Computed values

Si(001)-(2×1)-Cl surface with the in-plane lattice strained −1.5% from its unstrained value, reaction SiH4(g) + Cl* → H* + SiH3Cl(g) (exchange with a surface group; the two bonds swap partners) at a surface Si atom, lateral cell area of 2.29 nm² by HSE06-D3(BJ)//r2SCAN+rVV10 (remark: not checked against measurements; includes a rearrangement after desorption) → energy needed to release the adsorbed product into the gas phase -0.09 eV
monoclinic zirconia [P2₁/c], point defect Hg(Zr), total magnetic moment 1 μB for q = +1 and 0 μB for q = 0, metastable configuration at q = +1 by HSE06 (remark: the host also self-traps holes; such barriers missed their lab check, and real ones can be far lower) → Marcus hole-capture barrier, q = 0 0.00 eV